Simulation summary

Ag5Ge2Cl9 in P-1 was studied in r2SCAN, where its energy of formation equals -0.69 eV/atom.
Zn2(NH2)P in C2 was studied in r2SCAN, where its energy of formation equals -0.27 eV/atom.
Within r2SCAN+U, NiMnTeO6 in P312 is found to have an energy of formation of -1.32 eV/atom.
CaH4B2O6 in C2/c was studied in r2SCAN+rVV10, where its energy of formation equals -2.11 eV/atom.
Ta2PdB2 in P4/mbm was studied in PBE, where its energy of formation equals -0.55 eV/atom.
Within PBE, BaAuTl3 in I4mm is found to have an energy of formation of -0.33 eV/atom.
Within r2SCAN+U, Li3Ni2Cr3O8 in F222 is found to have an energy of formation of -2.10 eV/atom.
BaSrHg2O4 in C2/m was studied in r2SCAN, where its energy of formation equals -1.81 eV/atom.
BiHgO2I in P4mm was studied in r2SCAN+rVV10, where its energy of formation equals -0.81 eV/atom.
MnO2 in P-31m was studied in r2SCAN+U, where its energy of formation equals -1.76 eV/atom. As measured, MnO2 (Braunstein) has a formation enthalpy of -520 kJ/mol (298 K).
Within r2SCAN, Mn2GeO4 in Fd-3m is found to have an energy of formation of -1.90 eV/atom.
MgWMoO4 in Ima2 was studied in r2SCAN+U, where its energy of formation equals -2.12 eV/atom.
Within PBE, Rb2PtTe2 in Immm is found to have an energy of formation of -0.81 eV/atom.
Hf2NiOs in Fm-3m was studied in r2SCAN, where its energy of formation equals -0.57 eV/atom.
Within r2SCAN+U, Sr2NiIrO6 in R-3 is found to have an energy of formation of -2.01 eV/atom.
Within r2SCAN+U, NiAlCrO4 in Imma is found to have an energy of formation of -2.42 eV/atom.